{"formula": "CuNi₃Co₆(110) surface", "sg": "Amm2", "case": "7.6 Å thin film", "xc": "HSEsol", "remark": "doubtful: the run may have ended in a false, metastable or unconverged electronic or spin state", "DOS within ~0.2 eV of EF [states/eV per atom]": 0.179, "spin polarization near the Fermi level [%]": -13.51, "largest local magnetic moment (spin contribution) [μ_B]": 2.288}
{"formula": "Ti2Ni", "sg": "I4/mcm", "case": "(101) surface, 13.2 Å film", "xc": "HSE06 hybrid DFT", "DOS within ~0.2 eV of EF [states/eV per atom]": 0.785}
{"formula": "Al₄FeLa(001) surface", "sg": "Pmma", "case": "20.7 Å thin film", "xc": "optPBE-vdW", "DOS within ~0.2 eV of EF [states/eV per atom]": 0.660}
{"formula": "Ni₂PtW", "sg": "I4̄m2", "xc": "HSE06 hybrid DFT", "DOS within ~0.2 eV of EF [states/eV per atom]": 0.451, "average vF [10⁵ m/s]": 4.125}
{"formula": "Pd₈SbTe₂", "case": "slab cut parallel to the (100) plane, film thickness ~7 Å, plane indexed on the ordered lattice, Se replacing the outermost Te atoms", "xc": "MVS", "DOS within ~0.2 eV of EF [states/eV per atom]": 0.344}
{"formula": "Au₃SbBi₂", "case": "slab cut parallel to the (100) plane, ~14 Å thick ({11-20} of the parent hexagonal lattice)", "xc": "v2-sregTM", "DOS within ~0.2 eV of EF [states/eV per atom]": 0.434}
{"formula": "GaPt₂Mg₄Ge(112̄0) surface", "sg": "P6̄m2", "case": "6.5 Å thin film", "xc": "r2SCAN meta-GGA", "DOS within ~0.2 eV of EF [states/eV per atom]": 0.394}
{"formula": "CaMg5Sn6", "case": "(010) film, about 14 Å thick ({110} on the underlying tetragonal axes), with Zn for the outermost Mg", "xc": "HSE06 hybrid DFT", "remark": "doubtful", "DOS within ~0.2 eV of EF [states/eV per atom]": 0.326}
{"formula": "LaNiAu2", "sg": "Cmcm", "case": "(001) surface, 15.0 Å film", "xc": "vdW-DF3-opt2", "DOS within ~0.2 eV of EF [states/eV per atom]": 0.486}
{"formula": "Sc₂MgN(112̄0) surface", "sg": "P6₃/mmc", "case": "8.0 Å thin film", "xc": "r2SCAN+D3(BJ)-ATM", "DOS within ~0.2 eV of EF [states/eV per atom]": 0.954}
{"formula": "RhU₂C₂", "sg": "I4/mmm", "xc": "mBEEF", "DOS within ~0.2 eV of EF [states/eV per atom]": 1.378, "spin polarization near the Fermi level [%]": 77.72, "largest local magnetic moment (spin contribution) [μ_B]": 1.356}
{"formula": "AlCu₂LaMg(100) surface", "sg": "I4̄m2", "case": "4.1 Å thin film", "xc": "HSE06 hybrid DFT", "remark": "doubtful", "DOS within ~0.2 eV of EF [states/eV per atom]": 0.742}
{"formula": "VMo2", "sg": "I4/mmm", "case": "(001) surface, 9.2 Å film", "xc": "r2SCAN meta-GGA", "DOS within ~0.2 eV of EF [states/eV per atom]": 1.545}
{"formula": "TaHfS₃Se", "sg": "Pm", "case": "free-standing 2D crystal, 1L", "xc": "r2SCAN meta-GGA", "remark": "doubtful", "DOS within ~0.2 eV of EF [states/eV per atom]": 0.375}
{"formula": "AlAgY(101̄0) surface", "sg": "P6̄2m", "case": "18.6 Å thin film", "xc": "WC", "DOS within ~0.2 eV of EF [states/eV per atom]": 0.702}
{"formula": "CuPdBaSi(112̄0) surface", "sg": "R3m", "case": "8.4 Å thin film", "xc": "r2SCAN meta-GGA", "DOS within ~0.2 eV of EF [states/eV per atom]": 0.587}